BaAgZnIn (space group R3m)
functional: optB88-vdW
frequency of the lowest Γ-point optical mode (negative values denote imaginary frequencies): 56.96 1/cm

TiWS2Te2 (space group P-6m2)
functional: r2SCAN+rVV10
frequency of the lowest Γ-point optical mode (negative values denote imaginary frequencies): 30.21 1/cm

MgCu4Al (space group F-43m), in the MgCu4In lattice
functional: PET-OMat-S (machine-learned potential)
frequency of the lowest Γ-point optical mode (negative values denote imaginary frequencies): 67.71 1/cm

Ge3Si5 (space group R3m), -0.8% uniaxial strain along [0001]
functional: HSE12s
frequency of the lowest Γ-point optical mode (negative values denote imaginary frequencies): 65.81 1/cm